Calculated properties

* Cu2HgSnSe4 (space group P-421m): r2SCAN with spin-orbit coupling Δk of the Weyl points nearest E$_{F}$ (r²SCAN) 0.00 Å⁻¹